Computed values

free-standing (010) slab of monoclinic (P21/c) Hf0.5Zr0.5O2 with 6 cation layers, alternately stacked Hf and Zr planes, 2 F replacing one O at a coverage of 2 substitution(s) per 27 Å² cell on each face; r²SCAN+rVV10 (remark: not checked against measurements); mean cation–fluorine bond length for 1-fold coordinated surface fluorine: 1.89 Å; ⟨q_Bader⟩ for surface F coordinated by 1 cation: -0.66 e; mean d(M–F_2c) at the surface: 2.10 Å; mean net Bader charge of surface F coordinated to 2 metal atoms: -0.73 e; mean d(M–O_3c) at the surface: 2.09 Å; mean net Bader charge of surface O coordinated to 3 metal atoms: -1.30 e
amorphous In-Zn oxide (In:Zn = 1:1), Zn atom (bonded to 4 O; 3.97 Å from the defect) at an O vacancy (charge +2; the missing O was bonded to 4 In; nearest metals In at 2.1 Å, In at 2.3 Å, In at 2.3 Å, In at 2.6 Å and Zn at 3.0 Å); HSE06 on r²SCAN geometries (remark: such values missed their lab check; a learned potential made the glass); C_Q(⁶⁷Zn): -8.1 MHz
amorphous Si44O66 (SiOₓ, x = 1.5), reaction Si-Si + NH3 → Si-NH2 + H-Si of one molecule with one Si-Si bond, min. found across such bonds; PBE0-D3(BJ) on r²SCAN+rVV10 geometries (remark: the same calculation in r2SCAN+rVV10 missed its lab check on reaction energies; the glass is a bond-switching model); ΔEr with respect to the isolated gas molecule and the empty glass host (exothermic if < 0): -1.57 eV
short-circuited SrRuO3/BaTiO3/SrRuO3 (001) capacitor with a tetragonal P4mm film and RuO2-terminated electrodes, 17 cation planes thick, ending in BaO, cubic perovskite SrRuO3 strained to fit the film, abrupt single-domain model, with Ca in place of all the outermost cations at its top interface, polarized away from the top interface, planes counted from the interface that the polarization points away from; r²SCAN+rVV10 (remark: not checked against measurements); cation ⟨q_Bader⟩ in cation layer 1: 1.64 e; cation ⟨q_Bader⟩ in cation layer 2: 2.31 e; cation ⟨q_Bader⟩ in cation layer 3: 1.56 e; cation ⟨q_Bader⟩ in cation layer 4: 2.30 e; cation ⟨q_Bader⟩ in cation layer 5: 1.56 e; cation ⟨q_Bader⟩ in cation layer 6: 2.30 e
single W atom on freestanding 1H-MoSe2 monolayer with one Se vacancy in the top Se layer; rev-vdW-DF2 on r²SCAN+rVV10 geometries (remark: not checked against measurements; assumes that the spin changes freely); activation energy for passing through the sheet from above, starting from the landing site: 4.15 eV; out-of-plane diffusion barrier across the sheet from the bottom side, from the landing site: 2.85 eV
bond cleavage in I2* to give 2 I* at the tetragonal MoSi2(112) surface terminated by Si atoms; r²SCAN+rVV10//rev-vdW-DF2 (remark: the same calculation in rev-vdW-DF2 missed its lab check; the saddle is mainly another motion than the bond's breaking); activation barrier relative to the adsorbed reactant: 0.07 eV; apparent activation barrier, referenced to the gas-phase reactant: -1.31 eV
the gas-phase dissociative ionization e⁻ + IrCp(C2H4)(CO) → Ir(C2H4)(CO)⁺ + Cp + 2 e⁻; ωB97M-V//ωB97X-D3(BJ) (remark: not checked against measurements); 0 K thermochemical limit for the reaction: 11.85 eV
HCO* → CO* + H* on Ru(10-11); rev-vdW-DF2 (remark: not checked against measurements); ΔEr (each adsorbed species calculated separately): -0.67 eV
formation of [WOCl(OH)2(H2O)2] and H2O from [WO(OH)3(H2O)2], Cl⁻ and H⁺ in aqueous solution; r²SCAN-D4/SMD//B3LYP-D4 with 12 explicit outer waters (remark: not checked against measurements, and ωB97M-V/SMD's mean absolute error on binding constants is 1.8 log units); logarithm of the equilibrium constant (log_10 K) at 25 °C: -1.6
gas-phase ion-pair formation e⁻ + IrCp(N2) → IrCp⁻ + N2⁺ + e⁻; B2GP-PLYP-D3(BJ)//ωB97X-D3(BJ) (remark: not checked against measurements); 0 K thermochemical limit for the reaction: 16.07 eV
electron-impact cracking of PCl2(SH) gas to PCl2⁺ + SH + 2e⁻; r²SCAN-D4//ωB97X-D3(BJ) (remark: not checked against measurements); 0 K thermochemical limit for the reaction: 11.23 eV
gaseous SiH3Cl, name: chlorosilane; binary-encounter-Bethe (BEB) theory on Hartree-Fock orbitals with an ωB97M-V threshold (remark: not checked against measurements); electron energy E_max at peak ionization cross section: 66 eV
a-In–Ga–Zn–O with cation ratio In:Ga:Zn = 1:4:1, Ga atom (bonded to 4 O; 3.23 Å from the defect) at interstitial H (charge -1; as H on metal; nearest metals Ga at 1.6 Å, Ga at 2.2 Å, Ga at 3.2 Å, Ga at 3.3 Å and In at 3.4 Å); DFT-r2SCAN (remark: such values missed their lab check; a learned potential made the glass; usually not the lowest form at this charge; includes a lasting rearrangement of the glass); ⁷¹Ga quadrupolar coupling constant C_Q: 19.1 MHz; EFG tensor asymmetry: 0.72
isolated neutral La–Hg diatomic system, lowest-energy electronic state found; scalar-relativistic r²SCAN; HOMO level at 1.5 Å separation: -2.72 eV; HOMO level at 1.6 Å separation: -2.66 eV; HOMO level at 1.8 Å separation: -3.11 eV; HOMO level at 2 Å separation: -3.20 eV; HOMO level at 2.2 Å separation: -3.27 eV; HOMO level at 2.4 Å separation: -3.32 eV
bare, unpassivated (100) TiN, C atom (bonded to H, O and C, and to Ti of the surface) of intact adsorbed benzaldehyde, adsorbed at an areal density of 0.86/nm²; r²SCAN ΔSCF on r²SCAN+rVV10 geometries (remark: not checked against measurements); core-level C 1s binding-energy shift (relative to C bonded to H, O and C in gaseous benzaldehyde, after adding the adsorbate-free surface's work function): -5.02 eV; initial-state part of the C 1s shift (relative to C bonded to H, O and C in gaseous benzaldehyde, after adding the adsorbate-free surface's work function): -1.71 eV; final-state (screening) part of the C 1s shift (relative to C bonded to H, O and C in gaseous benzaldehyde, after adding the adsorbate-free surface's work function): -3.31 eV
SiH2CH2CHCH2* -> SiHCH2CHCH2* + H* on PtSi(011) with Si termination, in the b < a < c setting; rev-vdW-DF2 (remark: this method missed its lab check); activation barrier relative to the adsorbed reactant: 0.31 eV
β-Si3N4(0001) with 6.0 NH2 and 6.0 NH per nm², reaction N-H* + Ta(NtBu)(NEt2)3 → N-Ta(NtBu)(NEt2)2* + HNEt2 (first ligand exchange), 1.50 nm² cell; RPBE//r²SCAN+rVV10 (remark: r2SCAN+rVV10 missed its lab check on barriers; includes a rearrangement after desorption); overall energy barrier including desorption (largest rise from any state to a later one): 3.39 eV
the gas-phase dissociation SnH2(NH2)⁺ → SnH(NH2)⁺ + H; ωB97M-V//ωB97X-D3(BJ) (remark: not checked against measurements); 0 K dissociation energy: 3.07 eV
InP in F-43m, no. 216, [100] tensile deformation with full transverse and shear relaxation; DFT-PBEsol; true stress at 1% elongation: 0.58 GPa; true stress at 2.5% elongation: 1.49 GPa; true stress at 5% elongation: 3.14 GPa; true stress at 7.5% elongation: 4.90 GPa; true stress at 10% elongation: 6.73 GPa; true stress at 12.5% elongation: 8.60 GPa
SiH3(ads) on clean Ir(111), coverage 0.98 per nm², reacted: split into SiH (on Ir) and 2 × H (on Ir), 2 Si-H bonds opened; r²SCAN+rVV10 (remark: this method missed its lab check; other products may be lower); adsorption energy with surface reaction, referenced to the gas-phase molecule (exothermic negative): -4.89 eV
amorphous Ga-Zn oxide (Ga:Zn = 1:5), O atom (bonded to 1 Ga and 3 Zn at 1.89 to 2.06 Å), defect-free, quenched sample 2; DFT-r2SCAN (remark: such values missed their lab check; a learned potential made the glass); ¹⁷O quadrupolar coupling constant C_Q: 2.19 MHz; EFG tensor asymmetry: 0.70
Ta(HCl)NCl2 on N-terminated ε-TaN(10-11); optB88-vdW//rev-vdW-DF2 (remark: the same calculation in rev-vdW-DF2 missed its lab check; some starts fell apart, so it may be short-lived); energy of formation from Ta(s), HCl(g), NH3(g) and H2(g): -5.93 eV
Mo in Im-3m, Ta migration by the vacancy mechanism, path: the lowest for long-range travel, on Mo's site, paired with a vacancy of Mo; DFT-PBEsol (remark: a rival form or path lies close; this method missed its lab check); diffusion barrier at -1.5% volume change under isotropic (hydrostatic) strain: 1.341 eV; diffusion barrier at +1.5% volume change under isotropic (hydrostatic) strain: 1.341 eV; activation energy for migration in the most favorable orientation, (110) biaxial strain of -2%: 1.208 eV; activation energy for migration in the most favorable orientation, (110) biaxial strain of +2%: 1.221 eV; diffusion barrier for the most favourable orientation under uniaxial [100] loading, strain -1%: 1.333 eV; diffusion barrier for the most favourable orientation under uniaxial [100] loading, strain +1%: 1.336 eV
m-HfO2, copper–silicon defect pair (Cu_i–Si_Hf), charge -1, C1 symmetry, atom: the defect's Si, with 3 O and 1 Cu as neighbours; DFT-r2SCAN; largest principal self-force constant with all other atoms frozen: 36.5 eV/Å²; intermediate principal value of the onsite force-constant tensor Φii (all other atoms clamped): 27.5 eV/Å²; smallest eigenvalue of the on-site force-constant matrix with all other atoms held fixed: 22.3 eV/Å²
isolated neutral Cs–Hf diatomic system, spin treatment: unrestricted, state: lowest found; scalar-relativistic r²SCAN; S² expectation value at an internuclear distance of 1.5 Å: 3.76; S² expectation value at an internuclear distance of 1.6 Å: 3.77; S² expectation value at an internuclear distance of 1.8 Å: 3.78; S² expectation value at an internuclear distance of 2 Å: 3.78; S² expectation value at an internuclear distance of 2.2 Å: 3.78; S² expectation value at an internuclear distance of 2.4 Å: 3.81
the reaction CH3CHCHC(CH3)O* → CH3CCHC(CH3)O* + H* on Al-terminated RuAl(100); rev-vdW-DF2 (remark: not checked against measurements); ΔEr (each adsorbed species calculated separately): 0.92 eV
Si–N bond cleavage in the silicon nitride cluster model Si(OH)3-N(SiH3)2 by F⁻ with NH4⁺ in aqueous solution, 3 additional explicit water molecules, 1 M preassociated etchant, associative pathway; r²SCAN-D4/SMD//B3LYP-D4 (remark: this method missed its lab check; the change with temperature is unreliable; ωB97M-V's Si-N barriers are far below those from measured etch rates); decadic logarithm of the Eyring–Polanyi rate per bond in s⁻¹ at 80 °C with the pre-formed etchant complex at 1 mol dm⁻³: 3.9
diamond cubic Si, substitutional gold impurity, charge +1, spin 1, about Cs symmetry, nucleus: Si with 4 Si at 2.35 to 2.36 Å, 5.94 Å from the atom with the most spin, mean of 2 alike; r²SCAN on HSE06 geometries (remark: the ground state is unsure); ∫(ρ↑ − ρ↓) dV over the atom's Voronoi cell: 0.034 electrons
Y3Ge4 in Cmcm, no. 63, r2SCAN-relaxed structure, a < b < c; DFT-PBEsol; ρ₀λ product along a (constant mean free path approximation): 23.6 ×10⁻¹⁶ Ω m²; (ρ₀λ)_b, constant mean free path: 37.6 ×10⁻¹⁶ Ω m²; ρ₀λ product along c (constant mean free path approximation): 26.8 ×10⁻¹⁶ Ω m²; product of bulk resistivity and electron mean free path ρ0λ (constant λ, conductivity averaged over directions): 28.2 ×10⁻¹⁶ Ω m²
unimolecular gas-phase decomposition of HfCl3(O2CH) to HfCl3 + O2CH; r²SCAN-D4//ωB97X-D3(BJ) (remark: not checked against measurements); bond dissociation energy at 0 K: 5.32 eV
zinc-blende GaP in F-43m, interstitial O, in the growth that favours it most, with chemical potentials relative to the elements of -3.2 eV for O; r²SCAN with HSE06 band edges (remark: a lower state may be missing; not checked against measurements); defect formation energy ΔHD,q (q = 0, EF = EV): 1.88 eV; defect formation energy ΔHD,q (q = -2, EF = EV): 5.90 eV; ΔHf (EF = E_VBM + Eg/2): 1.88 eV
gas-phase electron–InI2 collision process yielding the InI⁺ fragment ion, a neutral I atom and 2 free electrons; CCSD(T)//ωB97X-D3(BJ) (remark: not checked against measurements); 0 K thermochemical limit for the reaction: 9.67 eV